DFT results

Task: estimate the PET-OMAD-S (machine-learned potential) result for antiperovskite Sc3BIn (Pm-3m).
Answer: ν_VRH 0.241, longitudinal wave speed c_L in a polycrystal 5.636 km/s, polycrystalline transverse sound velocity 3.294 km/s and Debye temperature Θ_D from the average sound velocity 401.1 K

Q: What does HISS give for As2OSe2 (P21)?
A: The computed band-gap energy is 1.40 eV.

Task: estimate the PET-OMat-S (machine-learned potential) result for ScZrTi2P2 (I4mm).
Answer: Voigt–Reuss–Hill shear modulus 86.57 GPa, Hill-averaged Young's modulus 213.2 GPa, stiffness matrix element C11 206.6 GPa, stiffness matrix element C12 106.8 GPa, stiffness matrix element C13 73.59 GPa and stiffness matrix element C33 271.8 GPa

Task: estimate the rVV10 result for Mg3Zn3Te5Se (Cm).
Answer: computed band-gap energy 1.00 eV

Q: What does SevenNet-0 (machine-learned potential) give for hafnium germanate (Cmmm)?
A: The Voigt–Reuss–Hill shear modulus is 106.2 GPa, the Hill-averaged Young's modulus is 271.9 GPa, the ν_VRH is 0.281, the longitudinal wave speed c_L in a polycrystal is 6.686 km/s, the polycrystalline transverse sound velocity is 3.693 km/s and the Debye temperature Θ_D from the average sound velocity is 547.5 K.

Q: What does r²SCAN0 give for RbClF6 (R-3m) (on the lattice of RbBrF6)?
A: The computed lowest direct bandgap is 5.463 eV.

Q: What does PET-OMat-S+D3(BJ) (machine-learned potential) give for RbTaSe2 (P-6m2)?
A: The E_form is -0.91 eV per atom.

Task: estimate the HISS result for CrAu4 (C2/m) (+4.5% biaxial strain in the (001) plane).
Answer: total magnetic moment per atom 0.00 μ_B/atom